CsHgScSe3 (P3m1, #156), gap: HSE06, wavelength: 2000, thickness: 500; r2SCAN with independent particles and HSE06's gap, at 2000 nm; sub-direct-gap refractive index n(2000 nm): 2.60; birefringence at 2000 nm (if below the direct band gap): 0.001